r2SCAN+rVV10 predicts that Cd3(AsO4)2 in P21/c has a shear modulus of 29 GPa and an elastic modulus of 78 GPa.
r2SCAN predicts that Mn2CoSn3 in Cmmm has a shear modulus of 47 GPa and an elastic modulus of 114 GPa.
r2SCAN+rVV10 gives Al4GeSb2Te in I-42m a shear modulus of 32 GPa and an elastic modulus of 81 GPa.
r2SCAN gives Nd2MgNi2 in P4/mbm a shear modulus of 25 GPa and an elastic modulus of 67 GPa.
r2SCAN gives SrMn3Al9 in C2/m a shear modulus of 62 GPa and an elastic modulus of 147 GPa.
r2SCAN gives LaNd3Ga4O12 in Pm a shear modulus of 90 GPa and an elastic modulus of 232 GPa.
r2SCAN gives ScNbGaC in P-6m2 a shear modulus of 97 GPa and an elastic modulus of 236 GPa.
r2SCAN gives MgPd2Si in Fm-3m a shear modulus of 37 GPa and an elastic modulus of 103 GPa.